DFT results

Formula, Symmetry, Theory, Volume per atom [Å^3/atom]
TiSi3, Cmcm, r2SCAN, 14.6
Li2Sc3Cr3O6(CO3)4, P-1, HSE06, 10.4
Ta7BiP, "P4/nmm, #129", r2SCAN+rVV10, 18.6
Sc3InSe6, "Pna2_1, #33", r2SCAN+rVV10, 24.6
YCoMnF7, Imma, r2SCAN+U, 13.9
Cu2TiO4, "I4_1/amd, #141", r2SCAN, 11.3
Ac2Pd2O5, "Ima2, #46", r2SCAN, 15.1
ZnRh2SnO6, "Pca2_1, #29", r2SCAN+rVV10, 10.6
CdMn2WO6, "R3, #146", r2SCAN+U+rVV10, 11.7
LaMg3InAs4, P2/m, r2SCAN+rVV10, 25.9
Co3ZrO5, "P2_1/c, #14", r2SCAN+U, 10.9
SrAuSnF7, "P-1, #2", r2SCAN, 19.0